{"formula": "TbNiGe2", "sg": "Cmcm, #63", "xc": "DFT (r2SCAN)", "remark": "metallic, and in good metals electrons carry most of the heat", "electronic thermal conductivity from the Wiedemann–Franz law at room temperature [W/m·K]": 29, "Pugh ratio (K/G)": 2.36, "P-wave velocity VP [km s⁻¹]": 4.51, "transverse elastic wave velocity vt [km s⁻¹]": 2.34, "Debye sound velocity vD [km s⁻¹]": 2.62, "Debye temperature [K]": 300, "minimal lattice thermal conductivity (k_min) [W/m·K]": 0.76}